When FeNi$_3$Rh$_2$ (space group #12) is calculated with r2SCAN meta-GGA, the shear modulus is 85.3 GPa, the Young's modulus is 226 GPa, the Poisson ratio is 0.33, the density is 9.97 g/cm³, the hydrostatic bulk modulus is 216 GPa and the universal anisotropy index is 0.42. When HfTi$_4$N (space group #15) is calculated with r2SCAN meta-GGA, the shear modulus is 74.1 GPa, the Young's modulus is 189 GPa, the Poisson ratio is 0.28, the density is 6.72 g/cm³, the hydrostatic bulk modulus is 141 GPa and the universal anisotropy index is 0.25. We ran r2SCAN meta-GGA on Al$_2$O$_3$ (space group #15) and found that its shear modulus is 123 GPa, its Young's modulus is 311 GPa, its Poisson ratio is 0.26, its density is 3.68 g/cm³, its hydrostatic bulk modulus is 216 GPa and its universal anisotropy index is 0.76. As measured, Al2O3 (corundum, R-3c) has a Young's modulus of 400 GPa. As measured, Al2O3 (hexagonal, R-3c) has a density of 3.99 g/cm³ (298 K). As measured, Al2O3 (phase not stated) has a shear modulus of 163 GPa (polycrystal, 298 K) and a bulk modulus of 251.2 GPa (adiabatic). As measured, Al2O3 (ruby, R-3c) has a Poisson's ratio of 0.25. We ran r2SCAN meta-GGA on PdBiAs2 (space group C2/m) and found that its shear modulus is 35.6 GPa, its Young's modulus is 92.6 GPa, its Poisson ratio is 0.30, its density is 8.70 g/cm³, its hydrostatic bulk modulus is 73.5 GPa and its universal anisotropy index is 2.1. When YFe$_2$Si$_2$ (space group #139) is calculated with r2SCAN meta-GGA, the shear modulus is 72.8 GPa, the Young's modulus is 184 GPa, the Poisson ratio is 0.26, the density is 5.47 g/cm³, the hydrostatic bulk modulus is 130 GPa and the universal anisotropy index is 0.42. When BaMo$_2$O$_5$(SeO$_3$)$_2$ (space group #36) is calculated with r2SCAN meta-GGA, the shear modulus is 27.8 GPa, the Young's modulus is 71.0 GPa, the Poisson ratio is 0.28, the density is 4.43 g/cm³, the hydrostatic bulk modulus is 47.8 GPa and the universal anisotropy index is 0.79. When KY2CuS4 (space group Cmcm) is calculated with r2SCAN meta-GGA, the shear modulus is 34.7 GPa, the Young's modulus is 86.8 GPa, the Poisson ratio is 0.25, the density is 3.73 g/cm³, the hydrostatic bulk modulus is 57.4 GPa and the universal anisotropy index is 0.29. When Sr2Ag6In (space group P-3m1) is calculated with r2SCAN meta-GGA, the shear modulus is 13.4 GPa, the Young's modulus is 37.4 GPa, the Poisson ratio is 0.39, the density is 7.46 g/cm³, the hydrostatic bulk modulus is 58.0 GPa and the universal anisotropy index is 1.9. When Ca$_3$TeO$_6$ (space group #146) is calculated with r2SCAN meta-GGA, the shear modulus is 59.7 GPa, the Young's modulus is 152 GPa, the Poisson ratio is 0.28, the density is 4.27 g/cm³, the hydrostatic bulk modulus is 107 GPa and the universal anisotropy index is 0.47. We ran r2SCAN meta-GGA on monoclinic NiP$_2$ and found that its shear modulus is 76.2 GPa, its Young's modulus is 189 GPa, its Poisson ratio is 0.24, its density is 4.55 g/cm³, its hydrostatic bulk modulus is 101 GPa and its universal anisotropy index is 3.2. When it is measured, the density is 4.576 g/cm³ (x-ray). We ran r2SCAN meta-GGA on DyNiB$_4$ (space group #139) and found that its shear modulus is 150 GPa, its Young's modulus is 359 GPa, its Poisson ratio is 0.20, its density is 7.35 g/cm³, its hydrostatic bulk modulus is 199 GPa and its universal anisotropy index is 0.18. We ran r2SCAN meta-GGA on Sr2PdAu (space group P21/m) and found that its shear modulus is 20.8 GPa, its Young's modulus is 53.6 GPa, its Poisson ratio is 0.29, its density is 7.00 g/cm³, its hydrostatic bulk modulus is 42.8 GPa and its universal anisotropy index is 0.26. We ran r2SCAN meta-GGA on Ba$_2$InAl$_4$Ge$_3$ (space group #115) and found that its shear modulus is 22.9 GPa, its Young's modulus is 60.1 GPa, its Poisson ratio is 0.31, its density is 4.95 g/cm³, its hydrostatic bulk modulus is 53.3 GPa and its universal anisotropy index is 1.4. We ran r2SCAN meta-GGA on LaMgNi$_8$B$_2$ (space group #191) and found that its shear modulus is 73.5 GPa, its Young's modulus is 191 GPa, its Poisson ratio is 0.30, its density is 7.50 g/cm³, its hydrostatic bulk modulus is 161 GPa and its universal anisotropy index is 0.17. When Mg$_6$Ag$_5$In (space group #71) is calculated with r2SCAN meta-GGA, the shear modulus is 27.5 GPa, the Young's modulus is 72.4 GPa, the Poisson ratio is 0.32, the density is 5.93 g/cm³, the hydrostatic bulk modulus is 66.1 GPa and the universal anisotropy index is 5.0. When C15b ZrCu$_5$ is calculated with r2SCAN meta-GGA, the shear modulus is 65.6 GPa, the Young's modulus is 173 GPa, the Poisson ratio is 0.32, the density is 8.55 g/cm³, the hydrostatic bulk modulus is 156 GPa and the universal anisotropy index is 0.09.